Calculated properties

gaseous MoBr(CO)4, name: bromotetracarbonylmolybdenum by binary-encounter-Bethe (BEB) theory on G0W0 levels//ωB97X-D3(BJ) (remark: not checked against measurements) -> k_iz (Maxwellian, T_e = 2 eV) 8.8e-16 m³/s, k_iz (Maxwellian, T_e = 3 eV) 5.8e-15 m³/s, k_iz (Maxwellian, T_e = 5 eV) 3.2e-14 m³/s, k_iz (Maxwellian, T_e = 10 eV) 1.5e-13 m³/s
SiHCl3* scission to SiHCl2* + Cl* on Si-terminated TaSi2 (10-12) precovered by 7.9 Cl nm⁻², cell cross-section 1.53 nm^2 by rev-vdW-DF2 (remark: this method missed its lab check on clean surfaces' barriers; the layer has a lower arrangement that the search missed; the surface itself rearranges; counts from the reactant's rearranged layer; the top may be too high, as its layer is in a higher form than the reactant's; may include a further rebuilding of the surface; it binds differently on the clean surface) -> ΔΔE_TS (covered − clean, each vs. gas phase) 1.47 eV
interstitial H in amorphous In-Ga-Zn oxide (In:Ga:Zn = 1:3:2), 168-atom sample no. 1 by DD-PBE0 + transition-state theory with r2SCAN prefactors (remark: a learned potential made the glass; the activation energy is too high, to judge by measurements) -> log10 of the diffusion pre-exponential factor D_0 in cm²/s, charge state +1, 100 to 400 °C -1.3
the gas-phase dissociative electron attachment e⁻ + SiF2(OtBu) → SiF(OtBu)⁻ + F by CCSD(T)//ωB97X-D3(BJ) (remark: not checked against measurements) -> thermodynamic threshold energy at 0 K 4.61 eV